Computed values

a free-standing (001) film of 6 cation layers cut from antipolar orthorhombic (Pbca) HfO2, indexed on a 10.0 × 5.2 × 5.0 Å cell, bare, doped with 1 Si for Hf per 52 Å² cell, dopants in the middle layers; LDA on r²SCAN+rVV10 geometries (remark: not checked against measurements); solution energy (taking up α-cristobalite and giving off monoclinic HfO2) 2.043 eV per Si; magnitude of the change on doping in the vacuum-level step 0.09 eV